Calculated properties

- (V_O + F) near the interface of GaN(0001) with overlying Al2SiO5, 0.8 Å into the amorphous Al2SiO5 from interface 1, the Ga face, (0001), of GaN against Al2SiO5: DFT-HSE06 (remark: one site in one model; not checked against measurements) energy required to remove the F atom to a free neutral atom at fixed defect charge +1 6.12 eV, energy gain on capture of a neutral F atom from vacuum (Fermi level at the GaN conduction-band minimum, positive if exothermic) 5.64 eV
- oxygen vacancy with incorporated fluorine near the interface between amorphous ZrO2 and the amorphous Al2O3 beneath it, 0.9 Å into the amorphous Al2O3 from interface 1: HISS (remark: one site in one model; includes a wider rearrangement of the stack; a lower structure may be missing; not checked against measurements) E_bind of F (isolated-atom reference, positive = stable against loss of the atom), EF at the amorphous ZrO2 VBM 2.03 eV, dissociation energy for release of a free F atom, EF at midgap of a-ZrO2 4.96 eV
- an N dangling bond (backed by three Ga) with added F near the interface of Al2O3 on Al0.25Ga0.75N(0001), 1.2 Å into the Al0.25Ga0.75N from interface 2, the N face, (000-1), of Al0.25Ga0.75N against Al2O3: DFT-r2SCAN (remark: one site in one model; the site was built around H, so may be tight; a lower structure may be missing; the passivant doesn't stay bonded at the defect; the defect moves or rebonds away from this site; its depth differs with its charge; not checked against measurements) energy required to remove the F atom to a free neutral atom at fixed defect charge -1 3.23 eV, energy gain on capture of a neutral F atom from vacuum (Fermi level at the centre of the Al0.25Ga0.75N gap, positive if exothermic) 3.27 eV, energy gain on capture of a neutral F atom from vacuum (Fermi level at the Al0.25Ga0.75N conduction-band minimum, positive if exothermic) 4.71 eV
- F-decorated V_O near the interface of SiO2 on Si0.75Ge0.25(001) strained to match Si, 0.4 Å into the amorphous SiO2 from interface 1: HISS (remark: one site in one model; its depth differs with its charge; not checked against measurements) energy required to remove the F atom to a free neutral atom at fixed defect charge 0 4.13 eV, energy gain on capture of a neutral F atom from vacuum (Fermi level at the Si0.75Ge0.25 conduction-band minimum, positive if exothermic) 4.13 eV
- Ge dangling bond (backed by two Ge and one Si) with added F near the interface of SiO2 on relaxed Si0.25Ge0.75(001), 0.5 Å into the Si0.25Ge0.75 from interface 2: HISS (remark: one site in one model; the site was built around H, so may be tight; a lower structure may be missing; not checked against measurements) energy required to remove the F atom to a free neutral atom at fixed defect charge 0 4.73 eV, binding energy with respect to free atomic fluorine (positive if favorable) for a Fermi level at the Si0.25Ge0.75 valence band edge 4.73 eV, energy gain on capture of a neutral F atom from vacuum (Fermi level at the centre of the Si0.25Ge0.75 gap, positive if exothermic) 4.73 eV, energy gain on capture of a neutral F atom from vacuum (Fermi level at the Si0.25Ge0.75 conduction-band minimum, positive if exothermic) 4.25 eV
- interface between SiO2 and Si(001) in model 2, Si dangling bond (backed by three Si, a centre of the Pb family) with added F near the interface, 1.3 Å into the Si from interface 2: DFT-r2SCAN (remark: one site in one model; the site was built around H, so may be tight; a lower structure may be missing; not checked against measurements) energy required to remove the F atom to a free neutral atom at fixed defect charge 0 5.55 eV, BE relative to gas-phase atomic F (EF − EV = 0 in Si, positive = favorable binding) 5.55 eV, binding energy relative to an isolated F atom with the Fermi level at Si midgap (positive = bound) 5.55 eV, F binding energy with respect to the isolated atom, Fermi energy at the conduction-band edge of Si (positive if binding is favourable) 5.28 eV
- interfacial N dangling bond backed by three Ga, with F added, in Si3N4 on the polar faces of Al0.25Ga0.75N, 1.0 Å into the Al0.25Ga0.75N from interface 2, the N face, (000-1), of Al0.25Ga0.75N against Si3N4: HISS (remark: one site in one model; the site was built around H, so may be tight; a lower structure may be missing; the passivant doesn't stay bonded at the defect; the defect moves or rebonds away from this site; its depth differs with its charge; not checked against measurements) energy required to remove the F atom to a free neutral atom at fixed defect charge -1 2.43 eV, energy gain on capture of a neutral F atom from vacuum (Fermi level at the centre of the Al0.25Ga0.75N gap, positive if exothermic) 2.43 eV, energy gain on capture of a neutral F atom from vacuum (Fermi level at the Al0.25Ga0.75N conduction-band minimum, positive if exothermic) 4.50 eV
- substitutional carbon (C_O) with additional fluorine near the a-SiO2/a-InGaZnO4 heterointerface, 1.7 Å into the amorphous InGaZnO4 from interface 1: HISS (remark: one site in one model; includes a wider rearrangement of the stack; not checked against measurements) energy required to remove the F atom to a free neutral atom at fixed defect charge +2 2.50 eV, energy required to remove the F atom to a free neutral atom at fixed defect charge +1 3.51 eV
- a Si dangling bond (backed by three N) with added F near the interface of Si3N4 on the polar faces of GaN, 1.0 Å into the amorphous Si3N4 from interface 2, the N face, (000-1), of GaN against Si3N4: DFT-r2SCAN (remark: one site in one model; the site was built around H, so may be tight; a lower structure may be missing; not checked against measurements) energy required to remove the F atom to a free neutral atom at fixed defect charge 0 6.78 eV, energy gain on capture of a neutral F atom from vacuum (Fermi level at the centre of the GaN gap, positive if exothermic) 5.59 eV, energy gain on capture of a neutral F atom from vacuum (Fermi level at the GaN conduction-band minimum, positive if exothermic) 6.77 eV
- N on O's site with added F near the interface of amorphous HfO2 on amorphous In2O3, 5.5 Å into the amorphous In2O3 from interface 1: DFT-HSE06 (remark: one site in one model; includes a wider rearrangement of the stack; an unsure charge correction; its depth differs with its charge; not checked against measurements) energy required to remove the F atom to a free neutral atom at fixed defect charge +6 4.16 eV, E_bind of F (isolated-atom reference, positive = stable against loss of the atom), EF at the amorphous In2O3 VBM 2.17 eV, dissociation energy for release of a free F atom, EF at midgap of a-In2O3 3.19 eV
- substitutional aluminum (Al_Ga) with additional fluorine near the a-HfO2/a-InGaZnO4 heterointerface, 2.9 Å into the amorphous InGaZnO4 from interface 1: DFT-HSE06 (remark: one site in one model; its depth differs with its charge; not checked against measurements) binding energy of F relative to a free F atom (positive if bound), Fermi level at the CBM of amorphous InGaZnO4 3.67 eV